DFT results

## bixbyite In2O3 exposing an adsorbate-free (111) plane, surface O atom (bonded to 3 In, and to Hf of the adsorbate; 0.3 Å below the adsorbate-free surface's top heavy atom) beside intact adsorbed Hf(NEtMe)4, coverage 0.56 × 10¹⁴ cm⁻²
r²SCAN+rVV10 results
shortest bond length O-In: 2.18 Å
longest bond length O-In: 2.25 Å
bond length O-Hf (to the adsorbate): 2.19 Å